Simulation summary

crystal	symmetry	system	method	remark	result
trigonal Cd1 Ga2 Pt2	P-3m1, no. 164	-	PET-OMat-S (machine-learned potential)	-	formation energy -0.47 eV per atom
rhombohedral Br6 Ga2 Pb1	R3, no. 146	(0001) biaxial strain, ε = -1.5%	SevenNet-0+D3(BJ) (machine-learned potential)	-	volume 31.9 Å³ per atom
tetragonal Al1 Cu1 V2	P4/mmm, no. 123	-	HISS	without LO-TO splitting	highest zone-center phonon 380 cm⁻¹
orthorhombic Mg1 O4 Zn3	Cmmm, no. 65	-1.6% uniaxial strain parallel to [100]	HSE06+BSE	-	refractive index at 589 nm with excitons 2.085
orthorhombic Pb3 S1 Se3 Sn1	Pmm2, no. 25	-	PBEsol	-	volume 27.4 Å³ per atom
monoclinic Co2 Ir1 Ni1 Zr2	C2/m, no. 12	-	PBEsol+DMFT	-	largest lasting moment of a d shell in the paramagnet 0.292 μB; largest instantaneous moment of a d shell 1.497 μB; mass enhancement of the quasiparticles 1.328
zinc-blende InBi	-	-	r²SCAN	-	lattice constant a 6.754 Å; density 6.979 g/cm³; mean distance to the nearest neighbour 2.925 Å; mean distance from Bi to its 4 nearest neighbours 2.925 Å
tetragonal Ag1 O1 Rb5 S1 Te1	P4mm, no. 99	-	r²SCAN	-	volume 40.5 Å³ per atom